Simulation summary

HSE06-D3(BJ)//r2SCAN+rVV10 run on low-cristobalite SiO₂(101) carrying 4.9 single (Q³) SiOH groups per 100 Å², reaction O-H* + BCl3 + MeNH2 → O-BCl2* + MeNH2·HCl (first ligand exchange), cell area 1.63 nm² finished: calculated gap of the thin slab with its surface states (before the step) = 7.75 eV, highest occupied level of the slab (before the step, relative to vacuum) = -9.19 eV, lowest unoccupied level of the slab (before the step, relative to vacuum) = -1.44 eV, calculated gap of the thin slab with its surface states (after the step, with any gaseous product gone) = 7.44 eV, highest occupied level of the slab (after the step, with any gaseous product gone, relative to vacuum) = -9.01 eV, lowest unoccupied level of the slab (after the step, with any gaseous product gone, relative to vacuum) = -1.57 eV